Calculated properties

When Y4AsC2Se (P2/m) is calculated with r2SCAN meta-GGA, the ⟨dNN⟩ (C site, 6-fold coordination) is 2.563 Å.